DFT results

DFT-PBEsol predicts that SrInCuS$_2$Se [Cmcm, orthorhombic] has a formation energy of -0.95 eV per atom.